GeSi3C3Sn (P3m1)
functional: DFT-PBE
volume: 14.3 Å³/atom